DFT results

- tetragonal GdLiOSe (#129): DFT-r2SCAN elongation of the equilibrium shape 1, flatness of the equilibrium shape 1.24, mean surface energy of the equilibrium shape 0.72 J/m², formation energy of a 5 nm particle -2.502 eV per atom
- rhombohedral CdNdOP (#166): DFT-r2SCAN elongation of the equilibrium shape 1, flatness of the equilibrium shape 1.14, share of the equilibrium shape on its main form of face 75 %, mean surface energy of the equilibrium shape 0.55 J/m², formation energy of a 5 nm particle -1.813 eV per atom, sphericity of the equilibrium shape 0.84